First-principles data

Compound	Space group	System	Functional	Remark	Axial ⁹³Nb hyperfine coupling b (A∥ = a + 2b) [MHz]
monoclinic ZrO2	No. 14	Nb_Zr-Ga_Zr pair, charge -1, spin 1/2, about C1 symmetry, nucleus: Nb with 7 O at 1.99 to 2.28 Å, part of the defect and with the most spin	DD-PBE0 on HSE06 geometries	transition-metal guests' couplings missed their lab check; the orbital term is left out, and may be large	107
monoclinic HfO2	No. 14	Nb_Hf-Al_Hf pair, charge -1, spin 1/2, about C1 symmetry, nucleus: Nb with 7 O at 2.02 to 2.25 Å, part of the defect and with the most spin	HSE	transition-metal guests' couplings missed their lab check; the orbital term is left out, and may be large	105